{"formula": "Co₄Zn intermetallic", "sg": "No. 87", "case": "12 GPa", "xc": "PBEsol+DMFT", "largest lasting magnetic moment of any d shell in the paramagnetic regime [μ_B]": 0.659, "maximum instantaneous local moment of a d shell [μ_B]": 1.542, "mass enhancement factor": 2.107}
{"formula": "ordered Hg₀.₂Cd₀.₈S₀.₂Te₀.₈", "sg": "No. 160", "case": "biaxial ε∥ = -0.8%, (0001) plane", "xc": "r²SCAN", "calculated smallest valence-to-conduction band gap at the same k-point [eV]": 0.285}
{"formula": "Bi1 O6 P1 Sr1", "sg": "No. 149", "xc": "TASK", "hole effective mass (harmonic mean over directions) [m_0]": 4.688}
{"formula": "VRh₂Pt intermetallic", "sg": "No. 40", "xc": "GGA-PBEsol", "minimum optical phonon frequency ω_min at the Γ point (imaginary modes negative) [cm⁻¹]": 81.19, "λep": 0.393, "average distance an electron travels between collisions at 300 K [nm]": 5.177}
{"formula": "Ni7Al", "sg": "I4/mmm", "case": "-1.5% biaxial strain in the (100) plane", "xc": "GGA-PBEsol", "calculated E_gap [eV]": 0.00}
{"formula": "In2 P1 S6 Sb1", "sg": "No. 31", "xc": "r²SCAN", "V/N [A^3/atom]": 24.6}
{"formula": "WTe2", "sg": "R3m", "xc": "r2SCAN+rVV10", "minimum optical phonon frequency ω_min at the Γ point (imaginary modes negative) [cm⁻¹]": 124.6}
{"formula": "ilmenite-type manganese titanate", "xc": "PBEsol+DMFT", "largest lasting magnetic moment of any d shell in the paramagnetic regime [μ_B]": 4.805, "maximum instantaneous local moment of a d shell [μ_B]": 4.825}
{"formula": "IrSi₂ (iridium silicide)", "sg": "No. 225", "xc": "PET-OMat-S (machine-learned potential)", "V/N [A^3/atom]": 15.6}
{"formula": "MgAuCuSn intermetallic", "sg": "No. 216", "case": "with the lattice vectors of MgNiCuSn", "xc": "BEEF-vdW", "electronic DOS in a window of about ±0.2 eV centered on the Fermi energy [states/eV per atom]": 0.261, "average electron speed at the Fermi level [10⁵ m/s]": 9.999}
{"formula": "Zr₃MoIr₂ intermetallic", "sg": "No. 65", "xc": "HSE", "electronic DOS in a window of about ±0.2 eV centered on the Fermi energy [states/eV per atom]": 0.296, "shear modulus (VRH average) [GPa]": 85.19, "polycrystalline Young's modulus (Hill) [GPa]": 223.7, "Poisson's ratio (Hill)": 0.313, "vL (polycrystal) [km s⁻¹]": 5.153, "vt (polycrystal) [km s⁻¹]": 2.691}
{"formula": "NaAgPtF₆ (sodium silver platinum fluoride)", "sg": "No. 149", "xc": "GGA-PBEsol", "shear modulus (VRH average) [GPa]": 7.79, "polycrystalline Young's modulus (Hill) [GPa]": 21.27, "C11 [GPa]": 54.80, "C12 [GPa]": 37.43, "C13 [GPa]": 16.30}